Calculated properties

When the reaction [C5H6O2]H* + TiCl4 → [C5H6O2]TiCl3* + HCl at a full inhibitor layer of acetylacetone (enol) (bound by Hacac → C5H7O2* + ½ H2; 2.5 per nm²) on bare (0001) face of ruthenium (1.57 nm² supercell) is calculated with r2SCAN+rVV10 (remark: not checked against measurements; the top may be a constrained point on the way into the layer), the transition-state energy referenced to the reactants at infinite separation is -0.54 eV.
When gaseous HI (name: hydrogen iodide) is calculated with CCSD(T)//ωB97X-D3(BJ), the IE_v is 10.23 eV.
We ran RPBE//rev-vdW-DF2 on the reaction Rh(CH2CHCH)* → Rh* + CH2CHCH* on Al/Rh-terminated RhAl(110) (remark: this method puts whole depositions too far uphill) and found that its ΔrE for separately adsorbed species is 0.62 eV.
When an O vacancy (charge +1; the missing O was bonded to 2 In and 1 Zn; nearest metals Zn at 2.0 Å, In at 2.0 Å, In at 2.0 Å, In at 3.6 Å and Zn at 3.6 Å) in amorphous In-Zn-O with In:Zn = 2:1 is calculated with HSE (remark: not checked against measurements; a learned potential made the glass; the structure isn't a minimum in HSE06; it may ionize in a larger cell), the E(q) − [E(q+1) + E(q−1)]/2 (positive means charge state q is never stable) is 0.79 eV.